Calculated properties

We ran MVS on a V$_{As}^{0}$ center in Ga$_2$InN$_2$As [Imm2, orthorhombic] (30-site supercell) and found that its density of states N(E) averaged over approximately E$_F$ ± 0.4 eV is 0.130 states/eV per atom.
We ran AM05 on a Ti$_{Hf}$ center in IrHfCa [P4/nmm, tetragonal] (on 1 of 8 sublattice sites) and found that its density of states N(E) averaged over approximately E$_F$ ± 0.4 eV is 0.901 states/eV per atom.
When FeMn$_3$B$_3$C [Pm, monoclinic] is calculated with PBEsol, the density of states N(E) averaged over approximately E$_F$ ± 0.4 eV is 0.618 states/eV per atom, the spin polarisation of the electronic states near the Fermi level is -19.17 %, the G$_{Hill}$ is 156.8 GPa, the modulus of elasticity (Hill average) is 402.6 GPa, the Γ-point frequency of the computational cell's topmost phonon branch is 826.5 1/cm and the largest on-site spin moment is 1.638 μ_B.
When an Al$_{Ni}$ center in NiLaO$_2$ [P4/mmm, tetragonal] (on 1 of 8 sublattice sites) is calculated with HSE06, the density of states N(E) averaged over approximately E$_F$ ± 0.4 eV is 0.061 states/eV per atom, the spin polarisation of the electronic states near the Fermi level is -12.99 %, the total spin moment per cell is 1.917 μ_B and the largest on-site spin moment is 1.354 μ_B.
When Pd$_2$Fe$_5$MnTi$_8$ [I4/mmm, tetragonal] is calculated with PBEsol, the density of states N(E) averaged over approximately E$_F$ ± 0.4 eV is 0.795 states/eV per atom, the spin polarisation of the electronic states near the Fermi level is 3.54 %, the largest on-site spin moment is 0.198 μ_B and the energy of mixing ΔE$_{mix}$ (reference states: Ti$_4$Mn$_3$Pd and Ti$_4$Fe$_3$Pd, both in space group P4/mmm) is -15.48 meV per atom.
We ran PBEsol on an I$_{Cu}^{0}$ center in CuI$_3$ [P$\bar{1}$, triclinic] (32-site supercell) and found that its density of states N(E) averaged over approximately E$_F$ ± 0.4 eV is 0.537 states/eV per atom.
When an Au$_{Mg}$ center (site 2 of 3) in Cu$_2$LaMg$_6$ [P4/mmm, tetragonal] (on 1 of 24 sublattice sites) is calculated with r2SCAN+SOC, the density of states N(E) averaged over approximately E$_F$ ± 0.4 eV is 0.507 states/eV per atom.
We ran LDA on a Ge$_{Nb}^{0}$ center in Mn$_3$Nb$_2$Ge [R$\bar{3}$m, rhombohedral] (24-site supercell) and found that its density of states N(E) averaged over approximately E$_F$ ± 0.4 eV is 1.154 states/eV per atom, its spin polarisation of the electronic states near the Fermi level is 36.07 % and its largest on-site spin moment is 1.095 μ_B.
We ran LDA+SOC on a Zn$_{Cu}$ center (next to 6 Cu and 6 Ni) in Cu$_2$NiCo [P$\bar{6}$m2, hexagonal] (25% Zn substitution) and found that its density of states N(E) averaged over approximately E$_F$ ± 0.4 eV is 0.990 states/eV per atom, its total spin moment per cell is 2.922 μ_B, its largest on-site spin moment is 1.495 μ_B and its maximum absolute m$_{orb}$ over all atomic sites is 0.068 μ_B.
We ran r2SCAN on a Sb$_{Se}$ center (site 4 of 4) in V$_5$CsSe$_8$ [C2/m, monoclinic] (on 1 of 24 sublattice sites) and found that its density of states N(E) averaged over approximately E$_F$ ± 0.4 eV is 0.428 states/eV per atom, its spin polarisation of the electronic states near the Fermi level is 91.95 %, its total spin moment per cell is 29 μ_B and its largest on-site spin moment is 2.071 μ_B.
When Li substituting for Zn (14-fold site) in NbCu2Zn3 [P4/mmm] (1 in 12) is calculated with optPBE-vdW, the density of states N(E) averaged over approximately E$_F$ ± 0.4 eV is 0.364 states/eV per atom.
We ran optB88-vdW on CaPd7 [Fm-3m] and found that its density of states N(E) averaged over approximately E$_F$ ± 0.4 eV is 1.160 states/eV per atom.
We ran HSE06 on Ni$_2$Ge [P6$_3$/mmc, hexagonal] and found that its density of states N(E) averaged over approximately E$_F$ ± 0.4 eV is 0.397 states/eV per atom.
When a Hf$_{Np}$ center in NpSi$_3$ [P4/mmm, tetragonal] (on 1 of 8 sublattice sites) is calculated with optB88-vdW, the density of states N(E) averaged over approximately E$_F$ ± 0.4 eV is 1.034 states/eV per atom, the spin polarisation of the electronic states near the Fermi level is 8.97 % and the largest on-site spin moment is 2.625 μ_B.
We ran HSE06 on SnLaSe [P4/nmm, tetragonal] and found that its density of states N(E) averaged over approximately E$_F$ ± 0.4 eV is 0.353 states/eV per atom.
When In$_5$Ag$_9$ [P3m1, trigonal] is calculated with rev-vdW-DF2 (remark: doubtful), the density of states N(E) averaged over approximately E$_F$ ± 0.4 eV is 0.315 states/eV per atom.